DFT results

We ran r²SCAN on PtAg2F8 in No. 12 and found that its bulk modulus K is 45 GPa. We ran r²SCAN on La3Ni4Ga2 in C2/m and found that its bulk modulus K is 85 GPa.